Compound; Space group; Case; Theory; Remark; Surface energy [J/m2]
trinickel carbide; P6_322; (11-20)-oriented surface, 4.5 Å film; HSE06; doubtful: it includes the strain energy of another functional's geometry; 2.34
Rh5Zn; P4/mmm; (1 0 1)-oriented surface, 7.8 Å film; GGA-PBEsol; -; 2.53